According to PBEsol on HSE06 geometries, gold incorporated on the silicon sublattice (Au_Si) in zinc blende Si0.5Ge0.5 (F-43m, cubic) (an ordered alloy, charge +1, spin 1, about C1 symmetry, nucleus: Au with 4 Ge at 2.49 to 2.53 Å, part of the defect and with the most spin) (remark: transition-metal guests' couplings missed their lab check; the ground state is unsure; the orbital term is left out, and may be large) has an isotropic part of the ¹⁹⁷Au hyperfine tensor of -11.1 MHz and an axial hyperfine constant b of the ¹⁹⁷Au nucleus (where A∥ = a + 2b) of -5.63 MHz.